Simulation summary

formula; symmetry; method; remark; formation energy from the elements [eV/atom]; observed
Cd4Al3GaAs4O4; P1; DFT (PBEsol); -; -0.87; -
Ba2CdO3; P-3m1; DFT (PBEsol); doubtful: two programs disagree under PBEsol; -2.02; -
NaAlS2; C2/c; DFT-LDA; -; -1.32; -
SrBe2P2; P-3m1; DFT (PBEsol); -; -0.71; -
TiNbSi; I4mm; RPA@r2SCAN; -; -0.42; -
Sc2WN4; Fddd; r2SCAN meta-GGA; -; -1.34; -
YAsO3; R3m; TM; -; -2.47; -
Pd2NiIn4; R-3m; MACE-MPA-0 (machine-learned potential); -; -0.26; -
RbSiH2; C2; MACE-MPA-0 (machine-learned potential); -; -0.14; -
HfTa3C2N2; P3m1; r2SCAN meta-GGA; -; -0.78; -
Y2CuIn; Fm-3m; WC; doubtful: it includes the strain energy of another functional's geometry; -0.34; -
AlYO3; P21/m; DFT (PBEsol); -; -2.88; AlYO3 (perovskite, Pnma): formation enthalpy -3.7589 eV/atom (298 K)
ZnCu2GeTeSe3; Cm; HSE06 hybrid DFT; -; -0.43; -
BaInAlGe2; P3m1; r2SCAN-L; -; -0.40; -
ZrTiN2O; C2/m; SevenNet-0 (machine-learned potential); -; -1.99; -
CuHg2GaSe4; I-42m; DFT-LDA; doubtful: it includes the strain energy of another functional's geometry; -0.30; -